Calculated properties

* As7 Ga2 In5 [No. 160], Vac_Ga (q = 0) (site 2 of 2), 42-site supercell, all Δμ = 0 relative to the elemental phases: PET-OMat-S+D3(BJ) (machine-learned potential) E_f 2.97 eV
* Hf1 N7 Ti2 Zr4 [No. 160]: r2SCAN+SOC D(E) averaged from about 0.4 eV below to about 0.4 eV above EF 0.349 states/eV per atom
* LuScMn2Ru2Si4 [C222]: hybrid DFT (HSE06) heat of formation -0.75 eV atom⁻¹
* ordered Ta0.75Nb0.25Mo [No. 123], Ti_Ta (site 3 of 3), on 1 of 12 sublattice sites: DFT (r2SCAN) length of lattice vector a 4.543 Å, c 6.426 Å, ⟨dNN⟩ (dopant site, 8-fold coordination) 2.783 Å, relative change in volume per atom -0.377 %
* Ca2 Pd2 Zn1 [No. 12]: DFT (r2SCAN) D(E) averaged from about 0.4 eV below to about 0.4 eV above EF 0.387 states/eV per atom
* pyrite-type zinc peroxide, (001) surface, 7.3 Å thick film: DFT-PBEsol E_surf 0.71 J/m²
* Au1 Cl6 Cu1 Rb2 [No. 139]: hybrid DFT (HSE06) length of lattice vector a 7.302 Å, c 10.84 Å, calculated density 3.703 g/cm3, avg. NN distance rNN 2.541 Å, separation of the closest pair of atoms 2.154 Å
* ordered BaS0.25Se0.75 [No. 166], Vac_Ba (q = 0) (next to 3 S and 3 Se), 32-site supercell, all Δμ = 0 relative to the elemental phases: r2SCAN+rVV10 E_f 7.96 eV
* Pt1 Rh4 Ti5 [No. 123]: PET-MAD-S 1.6 (machine-learned potential) heat of formation -0.82 eV atom⁻¹
* Hf6C5 [R-3m], neutral Hf vacancy (site 2 of 3), 33-atom cell, C-rich: DFT-PBEsol E_f 2.71 eV
* As1 Cs2 Tl1 [No. 11]: DFT (r2SCAN) (remark: doubtful: the gap is so narrow that the bands may be inverted) directional harmonic mean hole mass ⟨1/mh*⟩⁻¹ 0.639 m_e
* rhombohedral aluminum carbide [No. 166], Cu_Al (site 2 of 2), on 1 of 16 sublattice sites: SCAN (remark: doubtful: the moment doesn't fit the electron count, so bands are partly filled on this k-mesh) total magnetization of the cell 0.776 μ_B, largest local spin magnetic moment μ_spin 0.163 μ_B
* quicklime (CaO) [No. 194], (11-20) surface, 9.9 Å thick film: DFT (r2SCAN) E_surf 0.88 J/m²; vs experimental value: CaO (Fm-3m): mean surface energy = 1.37 J/m² (296 K, surface enthalpy from heat of dissolution of powder, heat of solution calorimetry)
* β-diniobium carbide, Sc_Nb, on 1 of 18 sublattice sites: PET-OMat-S (machine-learned potential) substitutional energy 0.01 eV
* Fe2 Pt1 Ta1 [No. 119], (100) surface, 3.7 Å thick film: optB88-vdW D(E) averaged from about 0.2 eV below to about 0.2 eV above EF 1.317 states/eV per atom, near-EF spin polarization -31.23 %, largest local spin magnetic moment μ_spin 2.542 μ_B
* As1 B4 P1 Sb2 [No. 121], Vac_Sb (q = 0), 32-site supercell, all Δμ = 0 relative to the elemental phases: DFT (r2SCAN) E_f 4.55 eV